Computed values

crystal, symmetry, system, method, remark, result
ZrMoS4, #8, -, r2SCAN+D3(BJ), -, V/N 19.9 Å³/atom
Hf2ZrS5Se, P3m1, "Sb substituting for Se, 1 in 4", r2SCAN+D3(BJ), -, ΔE_sub 2.81 eV
ScInAlN3, #156, "(11-20) face, 4.7 Å film", PW91, -, E_vac − EF 4.35 eV
Zr2SnMoTe8, #10, -, vdW-DF, not the ground state, electronic density of states near the Fermi level (within about 0.4 eV) 0.537 states/eV per atom; spin polarization near the Fermi level 14.90 %; largest local magnetic moment (spin contribution) 0.767 μ_B